When the reaction O-[C4H12NSi]* + HfCl4 → O-HfCl3* + [C4H12NSi]Cl at a full inhibitor layer of bis(dimethylamino)dimethylsilane (bound by SiMe2(NMe2)2 + H* → SiC4H12N* + C2H7N; 1.7 per nm²), less one molecule per cell, on a-HfO2 (6.7 OH/nm²) (1.19 nm² cell, gas at 10 Pa) is calculated with transition-state theory on r2SCAN+rVV10 (remark: not checked against measurements; from a constrained structure, not a true saddle; one patch of a glass that a learned potential made; other bonds change too; with estimated vibrations), the log10 of the forward prefactor in s⁻¹ at 250 °C, with the adsorbed state as the initial state is 13.1 and the lg(k/s⁻¹) for the reaction starting from the adsorbed state, 250 °C is -4.9.
When the reaction O-H* + HfCpCl3 → O-HfCl3* + CpH (HfCpCl3 = trichloro(cyclopentadienyl)hafnium) on β-Si3N4(0001) with mixed OH/NH termination (6.0 and 6.0 groups per nm², respectively) (1.50 nm² cell, gas at 10 Pa) is calculated with transition-state theory on r2SCAN+rVV10 (remark: this method missed its lab check on sticking probabilities; includes a surface proton's move; the slab has a lower form; with estimated vibrations), the log10 of the forward prefactor in s⁻¹ at 250 °C, with the adsorbed state as the initial state is 13.1 and the lg(k/s⁻¹) for the reaction starting from the adsorbed state, 250 °C is -2.4.
We ran transition-state theory on r2SCAN+rVV10 on the reaction [C4H9S]* + Ru(chd)(CO)3 → [C4H9S]Ru(chd)(CO)2* + CO (Ru(chd)(CO)3 = tricarbonyl(1,3-cyclohexadiene)ruthenium) at a full inhibitor layer of butanethiol (bound by BuSH → C4H9S* + ½ H2; 5.6 per nm²), less one molecule per cell, on bare (100) face of TiN (1.78 nm² cell, gas at 10 Pa) (remark: not checked against measurements; a higher saddle may lie on the way; an unconfirmed saddle; the reference layer relaxed to a lower form; with estimated vibrations) and found that its log10 of the forward prefactor in s⁻¹ at 250 °C, with the adsorbed state as the initial state is 11.3 and its lg(k/s⁻¹) for the reaction starting from the adsorbed state, 250 °C is -14.5.
When the reaction HfCl4 → HfCl3* + Cl* at a full inhibitor layer of acetylacetone (enol) (bound by Hacac → C5H7O2* + ½ H2; 2.5 per nm²) on bare Ru(0001) (1.57 nm² cell, gas at 10 Pa) is calculated with transition-state theory on r2SCAN+rVV10 (remark: not checked against measurements; the inhibitors move aside, over an unknown barrier; with estimated vibrations), the log10 of the forward prefactor in s⁻¹ at 250 °C, with the adsorbed state as the initial state is 13.1 and the lg(k/s⁻¹) for the reaction starting from the adsorbed state, 250 °C is 5.8.
We ran transition-state theory on r2SCAN+rVV10 on the reaction O-H* + SiH3(NiPr2) → O-SiH2(NiPr2)* + H2 (SiH3(NiPr2) = (diisopropylamino)silane) on methylated amorphous SiO2 (a model of SiOCH), with 2.8 Si-CH3 and 1.4 OH per nm² (1.45 nm² cell, gas at 10 Pa) (remark: this method missed its lab check on sticking probabilities; one patch of a glass that a learned potential made; the slab may have a lower form; with estimated vibrations) and found that its log10 of the forward prefactor in s⁻¹ at 250 °C, with the adsorbed state as the initial state is 11.8 and its lg(k/s⁻¹) for the reaction starting from the adsorbed state, 250 °C is -2.9.
When the reaction Mo(NMe2)4 → Mo(NMe2)3* + NMe2* (Mo(NMe2)4 = tetrakis(dimethylamido)molybdenum) at a full inhibitor layer of acetic acid (bound by AcOH → C2H3O* + O* + ½ H2; 3.9 per nm²) on Mo(110) (clean surface) (1.54 nm² cell, gas at 10 Pa) is calculated with transition-state theory on r2SCAN+rVV10 (remark: not checked against measurements; from a constrained structure, not a true saddle; the adsorbed precursor is ionized, so this holds only at about one per cell; the inhibitors move aside, over an unknown barrier; the top may be a constrained point on the way into the layer; with estimated vibrations), the log10 of the forward prefactor in s⁻¹ at 250 °C, with the adsorbed state as the initial state is 9.8 and the lg(k/s⁻¹) for the reaction starting from the adsorbed state, 250 °C is -5.9.
We ran transition-state theory on r2SCAN+rVV10 on the reaction [C3H8N]* + Hf(NMe2)4 → NMe2* + [C3H8N]Hf(NMe2)3* (Hf(NMe2)4 = tetrakis(dimethylamido)hafnium) at a full inhibitor layer of trimethylamine (bound by NMe3 → C3H8N* + ½ H2; 3.4 per nm²), less one molecule per cell, on W(110) (clean surface) (1.48 nm² cell, gas at 10 Pa) (remark: not checked against measurements; an unconfirmed saddle; with estimated vibrations) and found that its log10 of the forward prefactor in s⁻¹ at 250 °C, with the adsorbed state as the initial state is 8.5 and its lg(k/s⁻¹) for the reaction starting from the adsorbed state, 250 °C is -9.7.
We ran transition-state theory on r2SCAN+rVV10 on the reaction HfCl4 → HfCl3* + Cl* at a full inhibitor layer of hexafluoroacetylacetone (enol) (bound by Hhfac → C5HO2F6* + ½ H2; 2.7 per nm²) on Cu(111) (clean surface) (1.48 nm² cell, gas at 10 Pa) (remark: not checked against measurements; from a constrained structure, not a true saddle; the inhibitors move aside, over an unknown barrier; the top may be a constrained point on the way into the layer; with estimated vibrations) and found that its log10 of the forward prefactor in s⁻¹ at 250 °C, with the adsorbed state as the initial state is 14.0 and its lg(k/s⁻¹) for the reaction starting from the adsorbed state, 250 °C is 7.4.
When the reaction O-H* + Ru(EtCp)2 → O-Ru(EtCp)* + EtCpH (Ru(EtCp)2 = bis(ethylcyclopentadienyl)ruthenium) at a full inhibitor layer of 3-hexyne (bound by hexyne + H* → C6H11*; 2.7 per nm²) on a-TiO2 (4.1 OH/nm²) (1.46 nm² cell, gas at 10 Pa) is calculated with transition-state theory on r2SCAN+rVV10 (remark: not checked against measurements; an unconfirmed saddle; one patch of a glass that a learned potential made; with estimated vibrations), the log10 of the forward prefactor in s⁻¹ at 250 °C, with the adsorbed state as the initial state is 12.7 and the lg(k/s⁻¹) for the reaction starting from the adsorbed state, 250 °C is -19.3.
We ran transition-state theory on r2SCAN+rVV10 on the reaction O-[C3H9Si]* + HfCl4 → O-HfCl3* + [C3H9Si]Cl at a full inhibitor layer of (dimethylamino)trimethylsilane (bound by SiMe3(NMe2) + H* → SiC3H9* + C2H7N; 2.7 per nm²), less one molecule per cell, on a-Al2O3 (7.2 OH/nm²) (1.11 nm² cell, gas at 10 Pa) (remark: not checked against measurements; one patch of a glass that a learned potential made; the slab has a lower form; with estimated vibrations) and found that its log10 of the forward prefactor in s⁻¹ at 250 °C, with the adsorbed state as the initial state is 13.1 and its lg(k/s⁻¹) for the reaction starting from the adsorbed state, 250 °C is -4.4.